formula, symmetry, theory, remark, K/G, vl [km s⁻¹], S-wave velocity VS [km s⁻¹], mean acoustic wave velocity [km s⁻¹], characteristic Debye temperature Θ [K], "κph,min [W m-1 K-1]"
Al2Pd2Zn, P-3m1, r²SCAN, "metallic, and in good metals electrons carry most of the heat", 2.56, 5.44, 2.76, 3.09, 366, 0.97
Ag2MgSiS4, I-4, r²SCAN, -, 3.73, 4.74, 2.11, 2.38, 254, 0.64
GaHfMgRh, F-43m, r²SCAN, "metallic, and in good metals electrons carry most of the heat", 3.15, 4.45, 2.10, 2.36, 275, 0.74
Mg8AgIn2, P4/mmm, r²SCAN, "metallic, and in good metals electrons carry most of the heat", 1.95, 4.60, 2.54, 2.83, 299, 0.68